With PBEsol on HSE06 geometries, we obtain for Mg on B's site next to N on B's site in h-BN in P63/mmc (at the measured lattice, charge +2, spin 1/2, about C1 symmetry, nucleus: B with 3 N at 1.43 to 1.44 Å, 1.43 Å from the atom with the most spin) an isotropic ¹¹B hyperfine coupling a of -12.6 MHz, an axial ¹¹B hyperfine coupling b (A∥ = a + 2b) of 3.01 MHz, a quadrupole coupling eQVzz/h of ¹¹B of 3.48 MHz and a net spin on the atom (in its Voronoi cell) of 0.003 electrons.
With PBEsol on HSE06 geometries, we obtain for the boron–beryllium complex (B_{C}–Be_{Si}) in 4H-carborundum (4H polytype, charge -2, spin 1/2, on the hexagonal site of Si and the quasi-cubic site of C, about Cs symmetry, nucleus: B with 3 Si at 1.91 Å and 1 Be at 2.12 Å, part of the defect and with the most spin) an isotropic ¹¹B hyperfine coupling a of 61.5 MHz, an axial ¹¹B hyperfine coupling b (A∥ = a + 2b) of 27.3 MHz, a quadrupole coupling eQVzz/h of ¹¹B of 2.04 MHz and a net spin on the atom (in its Voronoi cell) of 0.438 electrons.